We ran HSEsol on Mn_Co in CoMg4 (C2/c) (1-in-6 replacement) and found that its DOS near EF (about ±0.4 eV) is 0.329 states/eV per atom, its spin polarization near the Fermi level is -11.18 %, its total spin magnetic moment of the cell is 11.37 μ_B and its largest local spin magnetic moment μ_spin is 4.055 μ_B.